compound; symmetry; system; theory; remark; result
CH₂CHCCH adsorbate on Ru(101̄5); -; -; rev-vdW-DF2; this method missed its lab check; "E_ad (negative = bound) -4.18 eV; E_f (vs. CH₄(g), H₂(g)) 2.72 eV"
a-InGaZnO (In:Ga:Zn = 3:1:1); -; O atom (bonded to 4 In at 2.14 to 2.30 Å), melt-quench model no. 2, without defects; r²SCAN with semicore states; "such values missed their lab check; a learned potential made the glass"; ¹⁷O quadrupole coupling C_Q (eQV_zz/h) -1.43 MHz
gas-phase dissociative ionization e⁻ + InMe2Et → InMe2⁺ + C2H5 + 2 e⁻; -; -; B2GP-PLYP-D3(BJ)//ωB97X-D3(BJ); not checked against measurements; 0 K thermochemical limit for the reaction 8.20 eV
Ag; Fm3̄m; substitutional Sb on the Ag site at the (111) intrinsic stacking fault; r²SCAN (VASP); -; "Bader charge of Sb at the site nearest the fault plane 0.0 e; minimum Sb–Ag separation for the site nearest the fault plane 2.950 angstrom; distance of the Sb atom from its nominal position when occupying the site nearest the fault plane 0.00 angstrom; Bader charge on Sb in the bulk-like region far from the fault 0.0 e; shortest Sb–Ag bond length far from the fault 2.948 angstrom; off-center displacement of Sb far from the fault 0.00 angstrom"
Sc in place of Hf at the 180° domain wall on (010) in polar orthorhombic (Pca21) Hf0.5Zr0.5O2; -; with the tetragonal pattern reversed and the polar layers in register, which is locally Pbca, cations ordered in planes that alternate along c, charge -1, defect at (0, 0, 0) of the non-polar parent's cell, one defect per 53 Å² of wall; HSE06 on r²SCAN+rVV10 geometries; "not checked against measurements; uncorrected for its images' field, which can attract the wall"; "binding energy of the defect to the domain wall, positive for attraction 0.021 eV; magnitude of the energy change of the defect from one domain to the other 0.000 eV"
AlN (wurtzite), O content 6.25% of anion sites, compensating cation vacancies 2.08% of cation sites; -; (0001) film at +2% biaxial strain, Al47N45O3 cell, single domain; DFT-r2SCAN; not checked against measurements; "piezoelectric coefficient e33 1.83 C/m2; piezoelectric coefficient e31 -0.54 C/m2; piezoelectric coefficient e15 -0.18 C/m2; e31,f -1.15 C/m2"
a-InGaZnO (In:Ga:Zn = 2:1:1); -; "Ga atom (bonded to 4 O; 2.52 Å from the defect) at an O vacancy holding one H (charge +1; as H on metal; the missing O was bonded to 2 Ga and 1 Zn; nearest metals Ga at 1.8 Å, Zn at 1.9 Å, Ga at 2.6 Å, Ga at 2.7 Å and Ga at 3.7 Å)"; DFT-r2SCAN; "such values missed their lab check; a learned potential made the glass"; "nuclear quadrupole coupling constant C_Q of ⁷¹Ga 33.3 MHz; η_Q 0.18"
rock salt GaN with Yb on 33.3% of the cation sites; -; stress-free, one quasi-random Ga32Yb16N48 cell; r²SCAN+rVV10; -; V/N_cation 22.60 Å3
aqueous cleavage of the Zn-O bond of Zn(OH)(H2O)2-OGa(OH)2(H2O) (a cluster model of an oxide of In, Ga, Zn or Sn, such as IGZO or ITO) by acid hydrolysis with H3O⁺; -; 1 M etchant, +3 explicit H2O, hydrolytic cleavage; LC-ωPBE-D3(BJ)/SMD//B3LYP-D4; "this method missed its lab check; the change with temperature is unreliable; the metal has fewer neighbors than in many solids, so may react far more easily than its film; the metal may hold too few waters; ωB97M-V's barriers on metals are below measured ones; forms with a further bridge, which can be much lower, were left out"; "log10 of the Eyring rate constant per bond (s⁻¹) at 80 °C and 1 M etchant 10.3; log10 of the Eyring rate constant per bond (s⁻¹) at 160 °C and 1 M etchant 10.7"
gas-phase dissociative electron attachment e⁻ + EtSH → CH2CH2SH + H⁻; -; parent molecule: ethanethiol; CCSD(T)//ωB97X-D3(BJ); not checked against measurements; 0 K thermochemical limit for the reaction 3.54 eV
amorphous In-Ga-O with In:Ga = 1:1; -; "O atom (neighbours Ga at 1.93 Å (which has 5 O), In at 2.18 Å (6 O), In at 2.19 Å (7 O), In at 2.36 Å (6 O); 2.48 Å from the defect) at interstitial H (charge -1; as H on metal; nearest metals Ga at 1.7 Å, In at 2.0 Å, Ga at 2.7 Å, In at 3.3 Å and In at 3.3 Å)"; DFT-r2SCAN; "such values missed their lab check; a learned potential made the glass; usually not the lowest form at this charge; the sign means little, as η is near 1"; "¹⁷O quadrupole coupling C_Q (eQV_zz/h) -1.66 MHz; η_Q 0.90"
Al(N(CH3)2)F2 adsorbed on Al-terminated RuAl(100); -; -; detailed balance with unit sticking on RPBE//rev-vdW-DF2; the same calculation in rev-vdW-DF2 missed its lab check on binding energies; "base-10 logarithm of the desorption rate constant in s⁻¹ at 200 °C -1.3; base-10 logarithm of the desorption rate constant in s⁻¹ at 300 °C 2.2; base-10 logarithm of the desorption rate constant in s⁻¹ at 400 °C 4.6"
amorphous SiO2 with 4.1 OH per nm²; -; reaction O-H* + LaCp3 → O-La(C5H5)2* + CpH (LaCp3 = tris(cyclopentadienyl)lanthanum), 1.45 nm² cell, gas at 10 Pa; transition-state theory on HSE06-D3(BJ)//r²SCAN+rVV10; "r2SCAN+rVV10 missed its lab check on sticking probabilities; one patch of a glass that a learned potential made; the slab has a lower form"; "Arrhenius E_a of the reaction from the adsorbed state at 250 °C 0.67 eV; log10 k_fwd (k_fwd in s⁻¹, adsorbed reactant) at 250 °C 6.0; log k_b (base 10, backward reaction, s⁻¹) at 250 °C 4.9; log10 of the reaction probability at 250 °C 0.0"
interstitial H in amorphous In-Ga-Zn oxide (In:Ga:Zn = 1:3:6); -; Fermi level at the conduction band minimum, against ½H2; DD-PBE0; "a learned potential made the glass; not checked against measurements; some of its traps are shallow in r2SCAN, and may ionise in a larger cell"; root-mean-square deviation of the formation energy from its site average, charge -1 0.44 eV
wurtzite-type ZnO with beryllium substituted on 8.33% of the cation sites; -; no applied stress, one quasirandom Zn₄₄Be₄O₄₈ supercell, single-domain homogeneous reversal by way of the h-BN-type structure; DFT-PBEsol; not checked against measurements; "energy barrier for polarization reversal 148.8 meV per formula unit; energy of the switched state relative to the initial state, with the dopant sites unchanged 0.0 meV per formula unit; spontaneous polarization P_s (half the switched charge along c) 88.1 μC cm⁻²"
diamond cubic Si; Fd-3m; In on Si's site next to Sn on Si's site, charge 0, spin 1/2, about C3v symmetry, nucleus: Si with 3 Si at 2.33 to 2.35 Å and 1 In at 2.51 Å, 4.14 Å from the atom with the most spin, mean of 3 alike; DD-PBE0 on HSE06 geometries; the isotropic part lacks core polarization; "²⁹Si a_iso -0.13 MHz; axial spin-dipolar term b of the ²⁹Si A-tensor (A∥ = a_iso + 2b) -3.69 MHz"
amorphous hydrogenated silicon carbonitride (a-SiCN:H) containing 21 at.% hydrogen (Si₄₆N₃₂C₂₆H₂₈ model); -; one N2 molecule, one cell's permeation bottleneck, inside a 9 Si/4 C/5 N ring, center 1.38 Å from the nearest original glass atom position, tightest contact 1.92 Å from N to H; rev-vdW-DF2 on r²SCAN+rVV10 geometries; "not checked against measurements; the glass is a bond-switching model; for the intact gas, which may also react with the glass"; "permeation barrier (highest point on the lowest-barrier path through the glass, relative to the free gas) 2.55 eV; activation energy for diffusion, from the most stable site to the top of the easiest path through the glass 2.29 eV"
polar Pca2₁ ZrO₂ containing Sc on 6.25% of cation sites together with compensating O-site vacancies on 1.56% of O sites; -; (111) film, -3% epitaxial strain, one Zr₃₀Sc₂O₆₃ SQS supercell; r²SCAN+rVV10; -; "mean BEC of Sc 3.96 e; mean BEC of Zr 5.35 e; mean BEC of O -2.67 e"
hydroxylated m-ZrO₂(1̄11) with 4.5 × 10¹⁴ bridging OH/cm²; -; reaction O-H* + HfCpCl3 → O-HfCl3* + CpH (HfCpCl3 = trichloro(cyclopentadienyl)hafnium), surface cell area 1.33 nm², p = 10 Pa; transition-state theory on optB88-vdW//r²SCAN+rVV10; "r2SCAN+rVV10 missed its lab check on sticking probabilities; a higher saddle may lie on the way; includes a rearrangement of the surface"; "Arrhenius E_a of the reaction from the adsorbed state at 250 °C 0.85 eV; log10 k_fwd (k_fwd in s⁻¹, adsorbed reactant) at 250 °C 5.3"
wurtzite AlN co-doped with Li (4.17% of cation sites) and Hf (8.33% of cation sites); -; zero stress, one Al₄₂Hf₄Li₂N₄₈ special quasirandom structure (SQS); r²SCAN+rVV10; -; "mean Z*_⊥(Al), perpendicular to c 2.57 e; mean Z*_∥(Al), parallel to c 2.72 e; mean Z*_⊥(Hf), perpendicular to c 3.50 e; mean Z*_∥(Hf), parallel to c 3.97 e; mean Z*_⊥(Li), perpendicular to c 0.89 e; mean Z*_∥(Li), parallel to c 0.96 e"
bare (100) face of TiN; -; "MoOCl4 adsorbed on a full inhibitor layer of pyridine (bound by pyridine → C5H4N* + ½ H2; 4.5 per nm²), A = 1.78 nm² per cell"; transition-state theory on rev-vdW-DF2//r²SCAN+rVV10; "not checked against measurements; each molecule is taken to wait as the bound ion; the adsorbed precursor is ionized, so this holds only at about one per cell; with estimated vibrations"; "activation energy for molecular desorption from the Arrhenius equation at 400 °C 2.12 eV; log10 k_des (k_des in s⁻¹) for desorption of the intact molecule at 250 °C -3.9; log10 k_des (k_des in s⁻¹) for desorption of the intact molecule at 400 °C 0.7; log10 k_des (k_des in s⁻¹) for desorption of the intact molecule at 550 °C 3.6"
B-substituted SiGe (F-43m, 3.12% B occupancy on the Si site, 7.3×10²⁰ cm⁻³); -; ordered alloy, neutral dopants in a periodic supercell, undoped r2SCAN lattice parameters, without SOC; DFT-r2SCAN; the same calculation in HSE06 missed its lab check; "calculated ΔE_g (undoped host, same hole density, jellium background) 0.016 eV; optical effective mass of the undoped host with the same number of holes in a jellium background 0.318 m_0; unscreened intraband plasma energy ħω_p of the undoped host cell charged with an equal number of holes in jellium 1.78 eV"
gaseous CaS⁻; -; doublet, anion of: calcium monosulfide; ωB97X-D3(BJ); -; "ZPE 0.028 eV; harmonic vibrational wavenumber 450 cm^-1"
isolated Ti⁰–Se⁰ atom pair; -; lowest electronic state found, relative to the separated-atom limit; scalar-relativistic ωB97M-V; not checked against measurements; pair potential V(r) at r = 2 Å -3.092 eV
[Cu(C₆H₄N₃)(H₂O)] in aqueous solution; -; "linear, singlet, ligand bound by 1 ring N; ligand, in any protonation state: benzotriazole"; ωB97M-V/SMD//B3LYP-D4 with no outer waters; -; "WBI(Cu–N_ring) 0.33; Wiberg bond order between Cu and coordinated water 0.19"
gas-phase dissociation SbH2(vinyl)⁻ → SbH2 + C2H3⁻; -; -; ωB97M-V//ωB97X-D3(BJ); "not checked against measurements; the ion is at best metastable"; dissociation energy (T = 0 K) 1.49 eV
gaseous AlH(CH3)Cl; -; -; PBE0-D3(BJ); -; "permanent dipole moment 1.88 D; HOMO energy -8.23 eV; calculated ΔE_HOMO-LUMO 7.02 eV; ZPVE 114.1 kJ/mol; S°(298 K) 312 J/(mol K)"
supported Cu_5 cluster on 1L HfS₂ (1T polytype); -; unreacted with the surface; rev-vdW-DF2; "the same calculation in r2SCAN+rVV10 missed its lab check; the flat form isn't level"; energy of the heaped or upright form less the flat-lying form -0.29 eV
the reaction Mo(C6H6)2* → Mo(C6H6)* + C6H6* on Mo(110) precovered with 11.4 H per nm²; -; 1.75 nm² cell; r²SCAN+rVV10//rev-vdW-DF2; "the same calculation in rev-vdW-DF2 missed its lab check on clean surfaces' barriers; any barrier to entering the layer is left out; DFT didn't follow the whole path"; transition-state level on the energy profile, with the gas-phase reactant as zero -0.78 eV
Nb/N co-substituted polar orthorhombic HfO₂, Nb at 3.12% of the cation sublattice and N at 1.56% of the anion sublattice; -; zero stress, one Hf₃₁NbO₆₃N SQS supercell, coherent switching, oxygen moving across the cation planes, Pbcm pathway; HSE06 on r²SCAN+rVV10 geometries; -; calculated E_g (at the transition state) 4.78 eV
germanium-doped Hf₀.₅Zr₀.₅O₂ in the polar Pca2_1 phase, Ge on 6.25% of cation sites; -; film orientation (001), biaxial strain -1%, one Hf₁₅Zr₁₅Ge₂O₆₄ SQS, switching path: uniform, via Pbcm, oxygen through the cation planes; r²SCAN+rVV10; -; "mean displacement of the anion sublattice relative to the cation sublattice 0.768 angstrom; average dynamical charge per anion along the switching path -2.02 e"
gaseous SiCl2; -; -; ωB97M-V//PBE0-D3(BJ); -; ground-spin-state multiplicity 1